Calculated properties

Calculations on the product complex of the gas-phase ligand exchange VCl4 + Zn(C2H5)2 → V(C2H5)Cl3 + Zn(C2H5)Cl (doublet) with ωB97X-D3(BJ) yield a r(V–Cl) of the scissile bond of 2.43 Å, a Mayer bond order of the V–Cl bond broken in the reaction of 0.62, a r(Zn–C) of the scissile bond of 4.57 Å, a Mayer bond order of the Zn–C bond broken in the reaction of 0.00, a distance between the V and C atoms that become bonded in the reaction of 2.02 Å and a Mayer bond order of the V–C bond formed in the reaction of 1.05.